DFT results

LaFCl2 in P63/mmc by HSE06+D3 -> calculated minimum direct band gap 6.025 eV